harmonic transition-state theory on rev-vdW-DF2 gives the reaction HCOOH* → COOH* + H* on Rh(111) (remark: this method missed its lab check on barriers; the saddle is mainly another motion than the bond's breaking) a log10 kf(200 °C) in s⁻¹ of 8.2, a log10 kf(300 °C) in s⁻¹ of 9.0, a log10 kf(400 °C) in s⁻¹ of 9.6, a base-10 logarithm of the per-site reverse rate constant in s⁻¹ at 300 °C and unit coverages of 3.6 and a log10 of the reaction probability per gas-surface collision at 300 °C of -1.2. harmonic transition-state theory on r2SCAN+rVV10//rev-vdW-DF2 gives Ru(C2H5)(CO)2* dissociation into Ru(CO)2* and C2H5* on Ru(10-15) (remark: the same calculation in rev-vdW-DF2 missed its lab check on barriers) a log10 kf(200 °C) in s⁻¹ of 10.5, a log10 kf(300 °C) in s⁻¹ of 11.1, a log10 kf(400 °C) in s⁻¹ of 11.6 and a base-10 logarithm of the per-site reverse rate constant in s⁻¹ at 300 °C and unit coverages of 9.8. harmonic transition-state theory on RPBE//rev-vdW-DF2 gives *CH2CCHC(CH2)OH → *CH2CCHC(CH2)O + *H over Mo(111) a log10 kf(200 °C) in s⁻¹ of 12.6, a log10 kf(300 °C) in s⁻¹ of 12.7, a log10 kf(400 °C) in s⁻¹ of 12.8, a base-10 logarithm of the per-site reverse rate constant in s⁻¹ at 300 °C and unit coverages of 0.2 and a log10 of the reaction probability per gas-surface collision at 300 °C of 0.0. harmonic transition-state theory on optB88-vdW//rev-vdW-DF2 gives PH* → H* + P* on Ir(111) (remark: the same calculation in rev-vdW-DF2 missed its lab check on barriers; the saddle is mainly another motion than the bond's breaking) a log10 kf(200 °C) in s⁻¹ of 9.2, a log10 kf(300 °C) in s⁻¹ of 9.9, a log10 kf(400 °C) in s⁻¹ of 10.4 and a base-10 logarithm of the per-site reverse rate constant in s⁻¹ at 300 °C and unit coverages of 4.3.